Formula, Space group, System, Theory, Result
InScGe2O7, C2, -, GGA-PBEsol, energy of formation -2.18 eV per atom
HgCr2O4, I41/amd, -, evGW0@r²SCAN, calculated smallest direct gap 2.345 eV
Fe4Ir2GaSn, P-4m2, on the lattice of Fe4Ir2GaGe, GGA-PBEsol, transverse speed of sound in a polycrystal 2.454 km/s; elastic Debye temperature 355.1 K
neptunium tetrachloride, "I41/amd, #141", -, GGA-PBEsol, largest spin moment on one atom 2.927 μB